{"compound": "SrCaZnAs2", "space_group": "Cmc21", "system": "electrons", "method": "HSE06+SOC", "Seebeck coefficient (1e+18 cm⁻³ doping, 300 K) [uV/K]": -388, "Seebeck coefficient (1e+19 cm⁻³ doping, 300 K) [uV/K]": -200, "Seebeck coefficient (1e+20 cm⁻³ doping, 300 K) [uV/K]": -69}